DFT results

## SiO2, (0001)-oriented film, about 7 Å thick, with sulfur in place of the outermost oxygen
HSE06@PBE results
theoretical direct band gap: 4.081 eV

## Os2BeSi, (110)-oriented film, thickness t ≈ 8 Å (ordered-cell indices), V substitution at the outermost Be sites
DFT-PBE results
work function: 4.81 eV